Computed values

Crystal & Symmetry & Case & Functional & Remark & Result \\
\hline
WP & I41md & on the lattice of TaP & LDA & - & mean nearest-neighbor separation 2.507 Å; average W-site bond length (6 nearest neighbors) 2.507 Å \\
TiSe2 & P42/nmc & on the lattice of ZrSe2 & PBEsol & - & mean nearest-neighbor separation 2.612 Å; average Ti-site bond length (8 nearest neighbors) 2.851 Å \\
trigonal RuCoNiSi6 & P3m1, trigonal & applied [1-100]–[11-20] shear of +1.8% & PBE & - & mean nearest-neighbor separation 2.334 Å; minimum first-shell coordination distance d_min of Ru 2.395 Å; largest Ru–ligand distance in the first coordination shell 2.514 Å \\
NbRu2Al & P4/mmm & +2.4% uniaxial strain along [100], other dimensions held & PBE & - & mean nearest-neighbor separation 2.692 Å; minimum first-shell coordination distance d_min of Nb 2.717 Å; largest Nb–ligand distance in the first coordination shell 2.717 Å \\
monoclinic V3MoNi8 & C2/m, monoclinic & applied [001]–[010] shear of +3.6% & PBEsol & - & mean nearest-neighbor separation 2.464 Å; minimum first-shell coordination distance d_min of Ni 2.455 Å; largest Ni–ligand distance in the first coordination shell 2.576 Å \\
MnFeCo & I4mm & +2.25% shear strain between [100] and [001] & PBE & doubtful & mean nearest-neighbor separation 2.453 Å; minimum first-shell coordination distance d_min of Fe 2.464 Å; largest Fe–ligand distance in the first coordination shell 2.532 Å \\
GaP & - & nanosheet & PBEsol & - & mean nearest-neighbor separation 2.452 Å; thickness t measured between outermost atomic centres 2.973 Å; unit-cell edge length a 3.901 Å; average Ga-site bond length (4 nearest neighbors) 2.452 Å \\
hexagonal La8Te & P-62m, hexagonal & applied [11-20]–[1-100] shear of +3% & PBEsol & - & mean nearest-neighbor separation 3.366 Å; minimum first-shell coordination distance d_min of Te 3.218 Å; largest Te–ligand distance in the first coordination shell 3.828 Å \\